Calculations on an O atom (bonded to 3 Ga; 3.65 Å from the defect) at an O vacancy holding one H (charge -1; as H on metal; the missing O was bonded to 3 Ga; nearest metals Ga at 1.6 Å, Ga at 1.9 Å, Ga at 2.1 Å, Ga at 3.2 Å and Ga at 3.4 Å) in Ga2O3 in the amorphous phase with r²SCAN (remark: such values missed their lab check; a learned potential made the glass; metals trap two of the electrons) yield a ¹⁷O quadrupole coupling C_Q (eQV_zz/h) of 5.58 MHz and an EFG asymmetry parameter η of 0.30.

Calculations on an Al–F defect pair (Al_Zr–F_O) in ordered Hf0.5Zr0.5O2 in #7 (polar orthorhombic phase, Hf and Zr in alternate (001) planes, charge -1, spin 1/2, on the O site with 1 Hf and 2 Zr at a mean 2.11 Å, about C1 symmetry, nucleus: Hf with 7 O at 2.05 to 2.28 Å, 3.29 Å from the atom with the most spin) with HSE (remark: hardly checked against measurements for such a metal; the isotropic part lacks core polarization) yield a ¹⁷⁷Hf HFC principal value Aii (lowest in magnitude) of -2.69 MHz, a ¹⁷⁷Hf HFC principal value Aii (second largest in magnitude) of -12.7 MHz and a ¹⁷⁷Hf A-tensor eigenvalue of largest magnitude of -14.8 MHz.